monoclinic HfO2, carbon-silicon pair (C(O)–Si(Hf)), charge +3, spin 1/2, on the O site with 3 Hf at a mean 2.08 Å, about C1 symmetry, nucleus: Hf with 7 O at 2.04 to 2.42 Å, 3.2 Å from the atom with the most spin / PBEsol on HSE06 geometries / N↑ − N↓ in the atom's Voronoi cell: 0.015 electrons